Simulation summary

When the (11-20) surface of In2GaAsSb2 (P3m1) (8.8 Å film) is calculated with DFT (PBE), the VBM depth below vacuum is 4.63 eV.